Computed values

[r2SCAN] Hf2B3 (Cmcm): shear modulus of elasticity = 214 GPa, E-modulus = 490 GPa
[r²SCAN+rVV10 with HSE06 band edges] BaF2(111) (Fm-3m)/GaSe(0001) (P-6m2) stack: E_v(BaF2) - E_v(GaSe) = -3.61 eV, E_c(BaF2) - E_c(GaSe) = 3.44 eV
[HSE06 + SOC] interface of Ga0.75In0.25N with GaN on a (0001) GaN substrate (remark: this method failed a lab check: barrier for holes): E_v(Ga0.75In0.25N) - E_v(GaN) = 0.271 eV
[HSE06 + SOC] interface of GaN with Al0.9375In0.0625N on a (0001) GaN substrate (remark: this method failed a lab check: barrier for holes): E_v(GaN) - E_v(Al0.9375In0.0625N) = 0.517 eV
[r2SCAN] tetragonal In5Te2Zr3 (I4/mmm): B_0 = 85 GPa
[r²SCAN+rVV10 with HSE06 band edges] monolayer ZrSSe stacked on monolayer HfS2: E_c(ZrSSe) - E_c(HfS2) = -0.0775 eV
[r2SCAN] orthorhombic B5CoTa3(115) (Amm2): surface formation energy = 2.69 J/m2
[HSE06 + SOC] interface of Cd0.5625Zn0.4375Se with MgSe0.8125S0.1875 on a (001) InP substrate: E_c(MgSe0.8125S0.1875) - E_c(Cd0.5625Zn0.4375Se) = 1.02 eV, E_v(Cd0.5625Zn0.4375Se) - E_v(MgSe0.8125S0.1875) = 0.902 eV, calculated E_g(Cd0.5625Zn0.4375Se) = 1.68 eV, calculated E_g(MgSe0.8125S0.1875) = 3.61 eV